V8O7 [Fm-3m, cubic] by r²SCAN => net magnetization 0.0 μB/atom
Rb2Ta2WTeO12 [C2/m, monoclinic] by r²SCAN => ρ_calc 6.26 g/cm^3, signed distance to the hull of all other phases (positive above) 3 meV/atom, cohesive energy of the solid 5.85 eV per atom
AgPb2Nb3O10 [Imm2, orthorhombic] by r²SCAN => net magnetization 0.0 μB/atom
La5Pd3 [I4/mcm] by r²SCAN => average volume per atom 28 Å³/atom